r²SCAN run on tetragonal ZnNi₃Mn₂ (No. 123) finished: E_f = -0.27 eV atom⁻¹
r2SCAN+rVV10 run on tetragonal BeCsP (No. 129) finished: E_f = -0.46 eV atom⁻¹
r²SCAN run on monoclinic NpCuCeS₄ (No. 11) finished: E_f = -1.71 eV atom⁻¹
r2SCAN+rVV10 run on tetragonal SnAu₂BaSb (No. 119) finished: E_f = -0.60 eV atom⁻¹
r2SCAN+rVV10 run on orthorhombic AuCa₂As (No. 38) finished: E_f = -1.08 eV atom⁻¹
r²SCAN run on hexagonal BiSc₂As (No. 194) finished: E_f = -1.21 eV atom⁻¹
r2SCAN+U run on tetragonal MnZnO₂ (No. 122) finished: E_f = -1.82 eV atom⁻¹
r2SCAN+rVV10 run on cubic YLa₃O (No. 221) finished: E_f = -1.25 eV atom⁻¹
r2SCAN+rVV10 run on Y6GeAs2Te3 (C2/m) finished: E_f = -1.67 eV atom⁻¹
r²SCAN run on tetragonal Sn₄AuNi₃La₂ (No. 115) finished: E_f = -0.60 eV atom⁻¹
r2SCAN+rVV10 run on Rb6Au3BrCl2 (C2/m) finished: E_f = -1.16 eV atom⁻¹
r2SCAN+U run on triclinic NiInB₂O₆ (No. 2) finished: E_f = -2.05 eV atom⁻¹
r²SCAN run on monoclinic NpK₂CsO₄ (No. 12) finished: E_f = -2.42 eV atom⁻¹
r²SCAN run on cubic AlPtNiMg (No. 216) finished: E_f = -0.72 eV atom⁻¹
r2SCAN+U run on orthorhombic CoYbO₃ finished: E_f = -2.37 eV atom⁻¹
r²SCAN run on cubic Y₄GeP₃ (No. 221) finished: E_f = -1.57 eV atom⁻¹
r2SCAN+rVV10 run on Am2OI3 (C2/m) finished: E_f = -2.02 eV atom⁻¹
r2SCAN+rVV10 run on monoclinic TiF₄ (No. 14) finished: E_f = -3.65 eV atom⁻¹; vs measured: TiF4 (Pnma): formation enthalpy -1649.3 kJ/mol (298.15 K)
r²SCAN run on CrFeCo2 (Imm2) finished: E_f = 0.12 eV atom⁻¹
r²SCAN run on orthorhombic Zn₂Ag₃ (No. 71) finished: E_f = -0.03 eV atom⁻¹
r2SCAN+U run on triclinic Li₆MnFe₃P₆O₂₄ (No. 1) finished: E_f = -2.39 eV atom⁻¹
r²SCAN run on tetragonal Rh₄Ni₂Sc₂B (No. 139) finished: E_f = -0.74 eV atom⁻¹
r²SCAN run on cubic NpBaCs₂O₆ (No. 225) finished: E_f = -2.43 eV atom⁻¹
r²SCAN run on tetragonal Pd₈Sb (No. 139) finished: E_f = -0.21 eV atom⁻¹